Calculated properties

HfZrO4 (Pc), vacancy of O next to interstitial H, on the O site with 2 Hf + 2 Zr neighbours at a mean 2.19 Å, net spin 1 μB at charge 0 and 0 μB at charge -1, in a metastable form at charge 0 by HISS (remark: one charge is never the lowest (negative U); one vibration describes it poorly; the host also self-traps holes; such values missed their lab check) -> luminescence band width at 0 K for capture of a hole by the defect with charge -1 0.53 eV
amorphous oxide with a metal composition of In:Ga:Zn = 1:4:1, Ga atom (bonded to 5 O at 1.87 to 2.03 Å), defect-free, quenched sample 8 by HSE06 on r²SCAN geometries (remark: such values missed their lab check; a learned potential made the glass) -> gallium-71 quadrupolar coupling C_Q -13.9 MHz
interstitially incorporated Zn in amorphous NbN, relaxed from the largest voids, mean over sites by RPBE on r²SCAN geometries (remark: the same calculation in r2SCAN missed its lab check; a learned potential made the glass; other atoms move most in some hops; an estimate, as the glass settled further at some sites; single hops understate the barrier to diffusion) -> solution energy at the saddle point of the lowest-barrier hop, relative to bulk Zn 2.64 eV
aqueous reaction of water with the SiO2 model cluster Si(OSiH3)(OH)2-OSiH3 that breaks the Si–O bond, no further explicit waters, etchant at 1 mol/L, associative path by PBE0-D3(BJ)/SMD//B3LYP-D4 (remark: this method missed its lab check) -> free energy of the pre-reaction complex with respect to the isolated reactants at 25 °C 5.3 kJ mol⁻¹, G_rel of the 1st TS (forming Si–O bond, 25 °C, zero at separated reactants) 106.9 kJ mol⁻¹, ΔG of the adduct intermediate with respect to the separate reactants at 25 °C 97.8 kJ mol⁻¹, ΔG(separated reactants → TS2) for Si–O bond cleavage with transfer of hydrogen at 25 °C 140.1 kJ mol⁻¹, Gibbs energy ΔG of the post-reactive complex relative to the reactants at infinite separation (25 °C) 30.8 kJ mol⁻¹
otherwise Cl-passivated Si(001)-2×1 surface, reaction BH3(g) → BH2* + H* (dissociative adsorption) at the two atoms of one dimer (bare Si and bare Si), 2.36 nm² cell by HSE06-D3(BJ)//r²SCAN+rVV10 with a CCSD(T) cluster correction (remark: r2SCAN+rVV10 missed its lab check on barriers; a higher saddle may lie on the way; the saddle covers only a later part of the step; the saddle covers only part of the step) -> reverse barrier height Eb,rev 0.11 eV
Rh (Fm-3m), cleavage through a sheet of S on Rh sites in the (111) plane, 4.0 S per nm² or 1 per 4 primitive cells of the plane, neutral cell, cut between atomic planes 2.19 Å apart by PBEsol on rescaled r²SCAN geometries (remark: the same calculation in r2SCAN missed its lab check; may be of another magnetic state) -> segregation energy per S atom from the bulk to the relaxed fracture surface (negative for an embrittler) -1.65 eV, relative change in relaxed work of separation with respect to the pure crystal -21.7 %
amorphous SiO2 network averaging 1/6 OH group per Si atom (model stoichiometry Si36O75H6), reaction Si-O + HBr → Si-Br + H-O of one molecule with one Si-O bond, at one 1.63 Å bond picked for a low transition state, with the attacked Si bonded to 4 O, and the leaving O to 2 Si at an angle of 136° to the bond by r²SCAN+rVV10 (remark: this method missed its lab check on reaction energies; the glass is a bond-switching model) -> reaction free energy (25 °C, 1 bar of each gas) 0.73 eV, reaction free energy (400 °C, 1 bar of each gas) 1.28 eV, reaction free energy (900 °C, 1 bar of each gas) 1.98 eV
aqueous-phase scission of the silicon–germanium bond in SiH2(GeH3)-GeH3 (a molecular model for SiGe) by the NH2O⁻ ion, 3 further explicit waters, etchant at 1 mol/L, associative path by r²SCAN-D4/SMD//B3LYP-D4 (remark: this method missed its lab check; the change with temperature is unreliable; ωB97M-V's barriers for Ge and SiGe are far above those from measured etch rates) -> log10(k_Eyring/s⁻¹) per bond at 80 °C with 1 mol/L etchant 6.3
zinc-blende GaAs, Mn-on-Ga substitution (MnGa), charge -1, spin 5/2, about Td symmetry, nucleus: Ga with 4 As at 2.42 to 2.47 Å, 4.02 Å from the atom with the most spin, mean of 12 alike by r²SCAN on HSE06 geometries (remark: the isotropic part lacks core polarization; in a test radical the isotropic part was over 25% off the all-electron value) -> A_iso(⁶⁹Ga) 15.5 MHz, ⁶⁹Ga anisotropic hyperfine parameter b (A∥ = a + 2b) 0.66 MHz
O-terminated TiN(111) (O in all next-layer N positions) with H on one O in three, reaction O-H* + ZnEt2 → O-ZnEt* + C2H6 (first ligand exchange), 0.93 nm² cell by rev-vdW-DF2//r²SCAN+rVV10 (remark: not checked against measurements) -> adsorption energy of the reactant before it reacts (negative values mean binding) -0.56 eV, E(separated products) − E(separated reactants) -1.58 eV, overall reaction energy at the best site found, separated reactants to separated products -1.64 eV, reaction energy ΔE, separated reactants → adsorbed products (before desorption) -1.87 eV, E_des of the gaseous product 0.28 eV
bare germanium (001) surface with a 2×1 reconstruction, band of the rock of BH2 bonded to two Ge (mixed with the bend of GeH bonded to B and two Ge; one mode per cell) at the reacting site after the step BH3(g) → BH2* + H* (at the two atoms of one dimer (bare Ge and bare Ge)), 2.6 nm² cell by rev-vdW-DF2 (remark: other bonds also changed, which the equation doesn't show; the product may have lower forms) -> harmonic frequency ω 555 cm-1
adsorbate-free Cu (111) facet, C atom (bonded to O and Co, and to Cu of the surface; one of 4 alike) of intact adsorbed dicobalt hexacarbonyl tert-butylacetylene, coverage 0.67 per nm² by RPBE ΔSCF on r²SCAN+rVV10 geometries (remark: its lab check passed, but had no case like this; partly dissociated, with a bond stretched by over 18%) -> C 1s core-level binding energy (CLBE, Fermi-level reference, aligned to one measured peak) 285.80 eV
missing nitrogen atom with 2 added hydrogen atoms near the interface of Si3N4 with the polar faces of Al0.25Ga0.75N, 1.4 Å into the Al0.25Ga0.75N from interface 1, the metal face, (0001), of Al0.25Ga0.75N against Si3N4 by HISS (remark: one site in one model; a metastable level in HSE06; its depth differs with its charge; the same calculation in HSE06 missed its lab check) -> trap energy ET − EV for the +1/0 transition, with respect to the Al0.25Ga0.75N valence band 4.27 eV, trap energy ET − EV for the 0/-1 transition, with respect to the Al0.25Ga0.75N valence band 3.86 eV
rhombohedral YOF (R-3m), interstitial C by DD-RSH-CAM (remark: a lower state may be missing; the host's gap may be too wide; this method missed its lab check) -> ε(2-/4-) − Ev 7.04 eV, Ec − ε(2-/4-) 1.48 eV
adsorbate-free Ir (111) facet, C atom (bonded to O and 2 C; one of 3 alike) of intact adsorbed Ir(acac)3, coverage 0.63 per nm² by RPBE ΔSCF on r²SCAN+rVV10 geometries (remark: not checked against measurements; a charge-transfer final state, so the main line may lie higher) -> core-level C 1s binding-energy shift (relative to C bonded to O and 2 C in gaseous Ir(acac)3, after adding the adsorbate-free surface's work function) 0.05 eV
(0001)-oriented β-Si3N4 with 6.0 NH2 and 6.0 NH surface species per nm², band of the rock of NH2 bonded to Hf and Si (mixed with the twist of NH2 bonded to Hf and Si; one mode per cell) at the reacting site before the step N-H* + N-HfCl3* → (N)2HfCl2* + HCl (earlier: HfCl4 binds at N-H and loses Cl as HCl), 1.5 nm² cell by PBEsol (remark: not checked against measurements; rough, from few k-points) -> infrared intensity per cell, sum of the two in-plane polarizations 150 km/mol
non-crystalline La2Si2O7, reaction La-O + HCl → La-Cl + H-O of one molecule with one La-O bond, at one 2.51 Å bond picked as typical, with the attacked La bonded to 7 O, and the leaving O to 1 Si and 2 La at angles of 97° and 136° to the bond, before the molecule comes by r²SCAN+rVV10 (remark: a learned potential made the glass) -> Bader effective charge of the La being attacked 2.21 e, Bader charge on the leaving O atom -1.54 e
amorphous Ga-Zn-O with Ga:Zn = 1:5, Zn atom (bonded to 3 O and 1 H; to 4 O without the defect; 2.15 Å from the defect) at an O vacancy holding one H (charge -1; as H on metal; the missing O was bonded to 1 Ga and 3 Zn; nearest metals Zn at 1.6 Å, Zn at 2.2 Å, Zn at 2.2 Å, Ga at 2.3 Å and Zn at 3.3 Å) by r2SCAN (remark: not checked against measurements; a learned potential made the glass; it may ionize in a larger cell; metals trap two of the electrons, and in HSE06 such forms are almost never as stable as charge +1; without the cell's charged background, about 0.2 eV higher per unit of positive charge; with the core hole its sign may differ) -> Zn 1s XPS binding energy shift (initial-state approximation) referenced to the mean of all Zn sites in the defect-free film 0.76 eV, Zn 1s binding energy shift without final-state effects, relative to the same atom in the absence of the defect 0.91 eV
reactant complex of the gas-phase addition Mo((CH3)3CN)2Cl2 + NH3 → Mo((CH3)3CNH)((CH3)3CN)(NH2)Cl2, singlet by r²SCAN-D4//ωB97X-D3(BJ) (remark: not checked against measurements) -> ΔH(298 K) relative to separated reactants -62.8 kJ mol⁻¹
4H-SiC (P63mc), Au on Si's site, 4H polytype, charge -2, spin 1/2, on the hexagonal site of Si, about Cs symmetry, nucleus: C with 4 Si at 1.87 to 1.90 Å, 4.76 Å from the atom with the most spin, mean of 2 alike by PBEsol on HSE06 geometries -> isotropic ¹³C hyperfine coupling constant 12.1 MHz, axial component b of the carbon-13 hyperfine tensor (A∥ = a + 2b) 5.51 MHz, Voronoi atomic spin population ρ 0.048 electrons
bare GaN(10-10), C atom (in CH3; bonded to 3 H, and to Ga of the surface) of reacted Pt(MeCp)Me3 (split into C8H13Pt (on Ga and N) and CH3 (on Ga)), coverage 1.01 per nm² by PBEsol ΔSCF on r²SCAN+rVV10 geometries (remark: not checked against measurements; other products may be lower) -> core-level C 1s binding-energy shift (relative to C bonded to 3 H and Pt in gaseous Pt(MeCp)Me3) -0.84 eV
gas-phase protolysis Cu(iPr-amd) + HCOOH → Cu(HCOO) + HiPr-amd, HiPr-amd: N,N'-diisopropylacetamidine, iPr-amd: N,N'-diisopropylacetamidinate by ωB97M-V//ωB97X-D3(BJ) (remark: this method missed its lab check on transition metals' reaction enthalpies) -> reaction Gibbs energy ΔrG at 400 °C and 1 bar -38.6 kJ mol⁻¹
hydroxylated monoclinic HfO2(-111) with 2.3 terminal and 2.3 bridging OH/nm², reaction O-H* + O-Sn(NMe2)3* → (O)2Sn(NMe2)2* + HNMe2 (later ligand exchange; following O-H* + Sn(NMe2)4 → O-Sn(NMe2)3* + HNMe2; the grafted Sn is bonded to two O of the surface), 1.31 nm² cell by rev-vdW-DF2//r²SCAN+rVV10 (remark: not checked against measurements) -> reaction energy to infinitely separated products (best site among those sampled) 1.42 eV, ΔE_rxn (adsorbed products, before desorption) 0.62 eV
monoclinic ZrO2 (P21/c, No. 14), complex of a Ca-on-Zr substitution and a N-on-O substitution (CaZr–NO), charge +3, at a 3-fold site of O, C1 symmetry, local vibrational mode: the 2nd highest of 3, mainly a stretch of O-N by r2SCAN (remark: the structure may be metastable in r2SCAN) -> mode kinetic energy fraction on the defect N 0.63, fraction of the mode's kinetic energy on one O atom 1.28 Å from the defect N atom 0.35
Si3H8* → SiH3SiH2SiH2* + H* on Si-terminated HfSi(210) (b < c < a) by harmonic transition-state theory on r²SCAN+rVV10//rev-vdW-DF2 (remark: the same calculation in rev-vdW-DF2 missed its lab check on barriers; an adsorbate has partly split) -> decadic logarithm of the forward rate coefficient in s⁻¹ at 200 °C 10.7, decadic logarithm of the forward rate coefficient in s⁻¹ at 300 °C 11.1, decadic logarithm of the forward rate coefficient in s⁻¹ at 400 °C 11.5, 300 °C reverse rate constant per site at unit coverages, log10(k/s⁻¹) 8.9
rhombohedral LaAlO3 (R-3c, No. 167), v_O-mediated F_O diffusion, path: the lowest for long-range travel, charge +1 by HSE06 (remark: rough, as the host's stress is far from linear; a rival form or path lies close; the pair may not be bound; an unconfirmed saddle; not checked against measurements) -> lowest principal value of the migration dipole tensor, P_saddle − ⟨P_ground⟩ with the ground state averaged over its orientations (positive when it dilates the lattice) -0.7 eV, intermediate principal value of the saddle-point elastic dipole tensor relative to the orientation-averaged ground state (positive = expansive) 9.3 eV, highest principal value of the activation elastic dipole tensor (saddle point minus orientation-averaged ground state, positive for expansion) 18.0 eV
the reaction CH3OH* → CH3* + OH* on Mo(321) precovered with 1.2 C6H6 per nm², 1.67 nm² cell by r²SCAN+rVV10//rev-vdW-DF2 (remark: the same calculation in rev-vdW-DF2 missed its lab check on clean surfaces' barriers) -> reaction barrier measured from the adsorbed reactant 0.74 eV, reverse activation energy relative to the separately adsorbed products 3.26 eV
5-fold site on the GaF3(01-12) surface, ligand transfer F* + B(CH3)3 → CH3* + BF(CH3)2, which hands CH3 to a top Ga atom (originally bonded to 5 F), 2.01 nm² cell by transition-state theory on r²SCAN+rVV10 (remark: this method missed its lab check on barriers; a lower path may exist; the products lie above the transition state) -> log10 of the surface reaction rate constant in s⁻¹ at 150 °C, from the adsorbed state 9.9, log10 of the surface reaction rate constant in s⁻¹ at 250 °C, from the adsorbed state 10.4, log10 of the surface reaction rate constant in s⁻¹ at 350 °C, from the adsorbed state 10.8
transition state of the gas-phase ligand exchange PtH2(CH3)Cp + BH3 → PtH3Cp + BH2CH3, singlet path by ωB97X-D3(BJ) -> r_Pt–C (breaking bond) 2.10 angstrom, Mayer bond index of the breaking Pt···C bond 0.79, r_B–H (breaking bond) 1.22 angstrom, Mayer bond index of the breaking B···H bond 0.86, forming Pt–H bond length 2.11 angstrom, Mayer bond order of the forming Pt-H bond 0.07
amorphous oxide with a metal composition of In:Ga:Zn = 1:2:1, Zn atom (bonded to 4 O; 3.04 Å from the defect) at an O vacancy with one H 2.4 Å away (charge -1; as H on metal; the missing O was bonded to 3 Ga; the metals nearest to the vacant site are Ga at 1.4 Å, Zn at 2.0 Å, Ga at 2.3 Å, Zn at 3.0 Å and Ga at 3.2 Å) by LAK on r²SCAN geometries (remark: such values missed their lab check; a learned potential made the glass; metals trap two of the electrons, and in HSE06 such forms are almost never as stable as charge +1) -> ⁶⁷Zn quadrupolar coupling constant C_Q -20.1 MHz
ordered In0.5Al0.5P (P-4m2, No. 115), interstitial Mg (Mg_i) by DD-RSH-CAM (remark: a further charge may be stable; a lower state may be missing; this method missed its lab check) -> highest stable charge state 2 e
amorphous In-Ga-O with In:Ga = 2:1, O atom (bonded to 3 In and 1 Ga at 1.90 to 2.30 Å), defect-free, quenched sample 5 by r2SCAN (remark: such values missed their lab check; a learned potential made the glass) -> oxygen-17 quadrupolar coupling C_Q 3.28 MHz, electric field gradient asymmetry parameter 0.46